DFT-HSE06 gives F on N's site next to F on N's site in wurtzite GaN in P63mc (charge +1, spin 1/2, about C1 symmetry, nucleus: F with 2 Ga at 1.94 to 2.02 Å and 1 F at 2.22 Å, part of the defect, 4.18 Å from the atom with the most spin) (remark: this charge is never the stable one; rough, as it's sensitive to the k-mesh; in a test radical the isotropic part was over 25% off the all-electron value) a principal ¹⁹F hyperfine value (smallest in size) of 2.72 MHz, a principal ¹⁹F hyperfine value (middle in size) of 3.54 MHz, a principal ¹⁹F hyperfine value (largest in size) of 5.40 MHz and a core-polarization part of the isotropic ¹⁹F hyperfine coupling of -0.11 MHz.

DFT-HSE06 predicts that F(O)-Ga(Zr) in monoclinic ZrO2 (charge -1, spin 1/2, on the O site with 3 Zr at a mean 2.09 Å, about C1 symmetry, nucleus: F with 2 Zr at 2.09 to 2.21 Å, part of the defect, 2.43 Å from the atom with the most spin) (remark: this charge is never the stable one; in a test radical the isotropic part was over 25% off the all-electron value) has a principal ¹⁹F hyperfine value (smallest in size) of 419 MHz, a principal ¹⁹F hyperfine value (middle in size) of 422 MHz, a principal ¹⁹F hyperfine value (largest in size) of 519 MHz and a core-polarization part of the isotropic ¹⁹F hyperfine coupling of -13.2 MHz.

DFT-HSE06 predicts that Al(Hf)-F(O) in HfZrO4 in Pc (polar orthorhombic phase, Hf and Zr in alternate (001) planes, charge -1, spin 1/2, on the O site with 2 Hf and 1 Zr at a mean 2.11 Å, about C1 symmetry, nucleus: F with 1 Al at 1.93 Å, 1 Hf at 2.40 Å and 1 Zr at 2.56 Å, part of the defect, 2.56 Å from the atom with the most spin) (remark: in a test radical the isotropic part was over 25% off the all-electron value) has a principal ¹⁹F hyperfine value (smallest in size) of 50.5 MHz, a principal ¹⁹F hyperfine value (middle in size) of 51.6 MHz, a principal ¹⁹F hyperfine value (largest in size) of 65.7 MHz and a core-polarization part of the isotropic ¹⁹F hyperfine coupling of -0.94 MHz.